Computed values

According to RPBE//r²SCAN+rVV10, the etch step *Zr + *OH + HF(g) + HF(g) → *Zr-F + HF(g) + H2O(g) (HF turning OH into H2O, with a second HF as the proton's relay) on hydroxylated monoclinic ZrO₂(001) with 7.5 bridging OH per nm² (simulation cell of 1.07 nm²) (remark: not checked against measurements; a better way to the gas may need less; no saddle was found; the barrier from the intact adsorbed state is unknown) has an overall reaction barrier, taken as the greatest climb from any state to a later one on the energy profile including desorption of 0.74 eV.

According to BEEF-vdW on rescaled rev-vdW-DF2 geometries, nitrogen outdiffusion at the molybdenum (100) surface (1.3 N/nm², most stable site at 2.15–4.3 Å depth → most stable site at depth ≤ 2.15 Å) (remark: the same calculation in rev-vdW-DF2 missed its lab check) has an overall activation barrier Ea (not ZPE-corrected) of 0.90 eV.

At the ωB97M-V//r²SCAN+rVV10 level, the ligand transfer F* + AlCl(CH3)2 → Cl* + AlF(CH3)2, which hands Cl to a top Sc atom (originally bonded to 5 F; already with 1 Cl in place of as many F) on ScF₃(100) slab at its fivefold-coordinated site (surface area of 1.62 nm² per cell) (remark: r2SCAN+rVV10 missed its lab check on barriers; a higher saddle may lie on the way; a lower path may exist; a more strongly bound state lies off this path; other bonds change too; the saddle covers only part of the step; the saddle may be that of another motion) shows an effective barrier including desorption, defined as the largest rise from any state to a later state of 2.41 eV.

At the rev-vdW-DF2//r²SCAN+rVV10 level, the reaction N-H* + Zr(OMe)4 → N-Zr(OMe)3* + MeOH (first ligand exchange) on β-Si₃N₄(0001) terminated with 6.0 NH₂ and 6.0 NH groups per nm² (in-plane supercell area of 1.50 nm²) (remark: r2SCAN+rVV10 missed its lab check on barriers; the path ends above the lowest product, and the step's own rise may be far lower) shows an overall barrier for reaction and desorption, taken as the largest uphill energy difference from any earlier to any later state of 1.30 eV.

At the RPBE//r²SCAN+rVV10 level, the ligand transfer F* + SiCl4 → Cl* + SiFCl3, which hands Cl to a top Al atom (originally bonded to 5 F) on (11-20) facet of α-AlF₃ (surface area of 1.39 nm² per cell) (remark: r2SCAN+rVV10 missed its lab check on barriers; a more strongly bound state lies off this path) shows an effective barrier including desorption, defined as the largest rise from any state to a later state of 1.07 eV.

At the HSE06-D3(BJ)//r²SCAN+rVV10 level, the etch step (*O)3SiF + HF(g) + HF(g) → (*O)2SiF2 + *OH + HF(g) (HF breaking the Si-O back bond, with a second HF as the proton's relay) on NH₂-terminated α-cristobalite SiO₂(101) at 4.9 NH₂ nm⁻² (simulation cell of 1.63 nm²) (remark: r2SCAN+rVV10 missed its lab check on barriers; a better way to the gas may need less; the surface is metastable, as it has a lower form) shows an overall reaction barrier, taken as the greatest climb from any state to a later one on the energy profile including desorption of 1.57 eV.

At the r²SCAN+rVV10 level, the ligand transfer F* + In(CH3)3 → CH3* + InF(CH3)2, which hands CH3 to a top Zr atom (originally bonded to 6 F) on (100) crystal plane of beta-phase ZrF₄, as a surface (surface area of 1.54 nm² per cell) (remark: this method missed its lab check on barriers; a lower path may exist; a more strongly bound state lies off this path) shows an effective barrier including desorption, defined as the largest rise from any state to a later state of 2.21 eV.

At the rev-vdW-DF2//r²SCAN+rVV10 level, the reaction O-H* + TiCl4 → O-TiCl3* + HCl (first ligand exchange) on hydroxylated hexagonal La2O3(0001), with 10.0 OH per nm² (1.20 nm² cell) (remark: r2SCAN+rVV10 missed its lab check on barriers; other bonds change too; the path ends above the lowest product, and the step's own rise may be far lower; the products lie above the transition state; the saddle covers only part of the step) shows an energetic span of the reaction path, desorption included (largest rise from any state to a later one) of 1.74 eV.

According to rev-vdW-DF2, outward diffusion of O at the Si/Ti-terminated TiSi(210) surface (axes b < c < a, the most weakly bound atom of an adsorbed layer of 10.3 O atoms/nm² (10 per cell), with the others left on the surface, from its most stable site up to 2.15 Å deep to that on the surface) (remark: not checked against measurements) has an overall activation barrier Ea (not ZPE-corrected) of 0.98 eV, a ΔZPE‡ of -0.04 eV and an attempt frequency at 300 °C of 1e+13 s⁻¹.

According to r²SCAN+rVV10 on rescaled rev-vdW-DF2 geometries, outdiffusion of hydrogen at the NiAl(100) surface with Al termination (1.5 at./nm² of H, subsurface-to-surface migration between the most stable sites, starting depth up to 2.15 Å) (remark: not checked against measurements) has an overall activation barrier Ea (not ZPE-corrected) of 0.12 eV.

According to RPBE on rescaled rev-vdW-DF2 geometries, upward diffusion of subsurface oxygen at the Si/Ti-terminated (0001) facet of Ti₅Si₃ (4.2 O/nm² adlayer (2 per cell), initial state: weakest-bound atom at its most stable site up to 2.15 Å deep, final state: at its most stable surface site, others adsorbed throughout) (remark: not checked against measurements; the saddle leads to a state with another adatom moved) has an overall activation barrier Ea (not ZPE-corrected) of 2.26 eV.

At the rev-vdW-DF2//r²SCAN+rVV10 level, the reaction SiH2Cl* + H* → SiH2* + HCl(g) (elimination from an adsorbed fragment; the group's Cl leaves with the other site's H) at two neighbouring atoms of a step's edge (Si-SiH2Cl and Si-H) on otherwise hydrogen-covered silicon (001)-(2×1) surface with SB steps in the nonrebonded configuration (A = 4.73 nm² per surface cell) (remark: not checked against measurements; a lower path may exist; the path ends above the lowest product, and the step's own rise may be far lower; the path's product lies well above the lowest) shows an energetic span of the reaction path, desorption included (largest rise from any state to a later one) of 3.01 eV.